Within PBEsol ΔSCF on r²SCAN+rVV10 geometries, a C atom (bonded to 2 H, O and C; one of 4 alike) of intact adsorbed Si(OEt)4 on clean TiN(100) surface (surface coverage 0.86 nm⁻²) (remark: not checked against measurements; the hole is probably overscreened in this small cell) is found to have a core-level C 1s binding-energy shift (relative to C bonded to 2 H, O and C in gaseous Si(OEt)4, after adding the adsorbate-free surface's work function) of -1.74 eV.
gaseous IrH(Me-amd)(CH3)(CO)2 (Me-amd: N,N'-dimethylacetamidinate) was studied in ωB97X-D3(BJ), where its μ_tot equals 3.46 D.
An In atom (bonded to 6 O; 3.04 Å from the defect) at interstitial H (charge -1; as a hydroxyl; nearest metals Zn at 2.4 Å, In at 2.5 Å, Zn at 2.7 Å, In at 2.9 Å and In at 3.0 Å) in amorphous multicomponent oxide with In, Ga and Zn cations in a mole ratio of 2:1:2 was studied in LAK on r²SCAN geometries (remark: such values missed their lab check, which had only other elements; a learned potential made the glass; it may ionize in a larger cell; metals trap two of the electrons, and in HSE06 such forms are almost never as stable as charge +1), where its ¹¹⁵In NMR quadrupolar coupling parameter C_Q equals -186 MHz.
The reaction HI(g) → I(surface) + 1/2 H2(g) on I adsorbed on clean Ru(0001), coverage 7.9 nm⁻² (lateral cell area of 0.76 nm²) was studied in r²SCAN+rVV10 (remark: this method missed its lab check), where its coverage-averaged reaction energy, 0 → this coverage equals -1.81 eV.
An ordered monolayer of the phosphonic acid C12H11O3P (R-PO(OH)2 → RPO3H* + H*, R = biphenyl-4-yl, H* on a surface anion) on unpassivated (110) face of rutile-structured TiO2 was studied in BEEF-vdW on rev-vdW-DF2 geometries (remark: not checked against measurements; sensitive to the slab's thickness; a small difference, which magnifies errors; at one density or more, not every molecule is bonded to the surface; at one density or more, protons moved, so the layer isn't quite the equation's product), where its energy change per molecule added on taking the packing density from 3.49 to 5.23 per nm² (negative if energy is released) equals 0.7 eV.
The reaction GaCl3(g) + H* → GaCl2* + HCl(g) (exchange with a surface group; the two bonds swap partners) at a surface Ge atom on H/Ge(111) (1.25 nm² slab cell) was studied in ωB97M-V//r²SCAN+rVV10 with a CCSD(T) cluster correction (remark: not checked against measurements), where its adsorption energy before reaction (negative if bound) equals -0.62 eV, its E_rxn (separated products vs. separated reactants) equals -0.01 eV, its ΔE_rxn from the separated reactants to the adsorbed products, prior to desorption equals -0.28 eV and its energy of desorption of the gaseous product equals 0.27 eV.
A vacancy of O next to interstitial H in HfZrO4 (space group Pc) (on the O site with 1 Hf + 2 Zr neighbours at a mean 2.11 Å, net spin 0 μB at charge +1 and 1 μB at charge 0) was studied in HSE06 (remark: one charge is never the lowest (negative U); the host also self-traps holes; such values missed their lab check), where its emission bandwidth at 0 K for hole capture by a center of charge 0 equals 0.51 eV.
Within HSE06-D3(BJ)//r²SCAN+rVV10 with a ωB97M-V cluster correction, the etch step (*Si)2(*SiH)Si• + FNO(g) → (*Si)2(*SiH)SiF + NO(g) (the dangling bond taking F from FNO) on Si(100)-(2×1), with one H on each dimer atom (1.18 nm² cell) (remark: r2SCAN+rVV10 missed its lab check on barriers; no saddle was found; other bonds change too; semilocal DFT tends to lower or remove radicals' barriers) is found to have an overall activation energy (maximum energy rise from any state to any later state, desorption included) of 1.50 eV.